Calculated properties

Mn at the Σ13 (320)[001] symmetric tilt grain boundary in fcc Cu, substituting for Cu, 1.45 solute atoms per nm² by LDA → manganese solute magnetic moment 3.74 μ_B
Mn-doped Σ9 (114)[1-10] symmetric tilt grain boundary in bcc Mo, substitutional solute on the Mo site, 1.19 atoms nm⁻² by LDA (remark: the functionals differ on the solute's moment) → manganese solute magnetic moment 0.00 μ_B